Calculated properties

| formula | system | functional | remark | result |
|---|---|---|---|---|
| amorphous InGaZnO_x (In/Ga/Zn molar ratio 10/1/1) | O atom (bonded to 4 In; 3.55 Å from the defect) at an O vacancy (charge +2; the missing O was bonded to 3 In; nearest metals In at 1.7 Å, In at 2.3 Å, In at 2.4 Å, In at 3.1 Å and In at 3.3 Å) | r²SCAN | such values missed their lab check; a learned potential made the glass; includes a lasting rearrangement of the glass | ¹⁷O C_Q 0.69 MHz; electric field gradient asymmetry parameter 0.33 |
| amorphous InGaZnO_x (In/Ga/Zn molar ratio 2/1/1) | O atom (bonded to 1 In, 1 Ga and 1 Zn; 2.91 Å from the defect) at an O vacancy holding one H (charge -1; as H on metal; the missing O was bonded to 1 In and 2 Ga; nearest metals Ga at 1.9 Å, In at 2.0 Å, Ga at 2.7 Å, Zn at 3.1 Å and Zn at 3.3 Å) | r²SCAN | not checked against measurements; a learned potential made the glass; it may ionize in a larger cell; metals trap two of the electrons, and in HSE06 such forms are almost never as stable as charge +1; without the cell's charged background, about 0.2 eV higher per unit of positive charge; with the core hole its sign may differ | initial-state O 1s core-level binding energy shift relative to the O average in the defect-free film -0.10 eV; change in the atom's initial-state O 1s binding energy on introducing the defect -0.12 eV |
| amorphous HfO2 with 6.7 OH per 100 Å² of surface | isopropanol adsorbed, A = 1.19 nm² per cell | optB88-vdW//r2SCAN+rVV10 | not checked against measurements; one patch of a glass that a learned potential made | molecular adsorption energy (negative if bound) -1.25 eV |
| reaction PhEt* + O* → cyclo[C(CH2CH2)CHCHCHCHCH]* + OH* on Ru(10-15) | PhEt: ethylbenzene | harmonic transition-state theory on optB88-vdW//rev-vdW-DF2 | the same calculation in rev-vdW-DF2 missed its lab check on barriers | log10 of the forward rate coefficient in s⁻¹ per surface site at 200 °C, for unit coverages of the reactants -3.7; log10 of the forward rate coefficient in s⁻¹ per surface site at 300 °C, for unit coverages of the reactants -1.0; log10 of the forward rate coefficient in s⁻¹ per surface site at 400 °C, for unit coverages of the reactants 1.0; log10 of the reverse rate coefficient in s⁻¹ per surface site at 300 °C, for unit coverages of the reacting species -0.2 |